Simulation summary

r2SCAN+SOC gives Ta2NbP3 (10-10) (space group R32) (8.2 Å slab) (remark: doubtful: the average over energy may be far from the value at the Fermi level itself, and can even change the other way) an average DOS within approximately ±0.2 eV of the Fermi level of 0.439 states/eV per atom. r2SCAN predicts that Ca2MgPd2 (space group Immm) has an average DOS within approximately ±0.2 eV of the Fermi level of 0.405 states/eV per atom. PBEsol predicts that Zr8Cu (001) (space group I4/mmm) (4.2 Å slab) has an average DOS within approximately ±0.2 eV of the Fermi level of 1.105 states/eV per atom. PBEsol gives CsCl-type SmTl (110) (11.0 Å slab) an average DOS within approximately ±0.2 eV of the Fermi level of 5.431 states/eV per atom, a spin polarisation in the vicinity of the Fermi level of 87.50 % and a maximum atom-resolved spin moment of 5.829 Bohr magnetons. HSE06 predicts that AgAu3Sn (010) (space group C2/c) (14.8 Å slab) has an average DOS within approximately ±0.2 eV of the Fermi level of 0.232 states/eV per atom. r2SCAN predicts that the (10-10) surface of IrCo2NiGa4 (space group R-3m) (3.6 Å film) has an average DOS within approximately ±0.2 eV of the Fermi level of 0.517 states/eV per atom, a spin polarisation in the vicinity of the Fermi level of -3.70 % and a maximum atom-resolved spin moment of 1.904 Bohr magnetons. HSE06 predicts that YCu3P2 (space group P-3m1) has an average DOS within approximately ±0.2 eV of the Fermi level of 0.037 states/eV per atom. PBEsol predicts that YbRu2Ge2 (100) (space group I4/mmm) (10.5 Å slab) (remark: doubtful: the average over energy may be far from the value at the Fermi level itself, and can even change the other way) has an average DOS within approximately ±0.2 eV of the Fermi level of 2.153 states/eV per atom.